Computed values

[r2SCAN with HSE06 band edges] Cu2HfTe3 in C2/m, hafnium interstitial, defect formation energy minimized over growth conditions (remark: further charges may be stable): ΔH_f (E_F = E_VBM + E_g/2) = 3.21 eV
[r2SCAN+rVV10 with HSE06 band edges] BaPdS2 in Cmcm, N on S's site, in the growth that favours it most (remark: further charges may be stable): ΔH_f (E_F = E_VBM + E_g/2) = 3.20 eV